{"compound": "trigonal La6Ag2Zn", "space_group": "P-3m1, No. 164", "method": "r²SCAN", "length of lattice vector a [Å]": 5.531, "cell parameter along the c axis [Å]": 10.36, "density [g/cm^3]": 6.742, "mean nearest-neighbor separation [Å]": 3.197, "shortest interatomic distance [Å]": 3.154}
{"compound": "rhombohedral CsRb2Ag3AsP", "space_group": "R3m, No. 160", "method": "rSCAN", "remark": "doubtful", "orientationally averaged effective hole mass (harmonic average) [m_e]": 0.894}